antiparallel bilayer of PtSe2 on GaSe midway between AbbA BaC and AbbA CbA stacking, stacking sequence read from the bottom up, capital letters denote anions, lattice-matched by strain
functional: rev-vdW-DF2
remark: not checked against measurements; sensitive to the choice of valence shells
stacking energy relative to AbbA BaC: 13.44 meV per unit cell
interlayer separation measured between the facing planes of atoms: 3.200 Å

an antiparallel bilayer of HfS2 on GaS in AbbA AcB stacking, sites lettered from the bottom, anions in capitals, strained to a common lattice
functional: HSE06-D3(BJ) on r2SCAN+rVV10 geometries
remark: not checked against measurements; sensitive to the layer spacing, which this method didn't relax
stacking energy relative to AbbA BaC: 85.80 meV per unit cell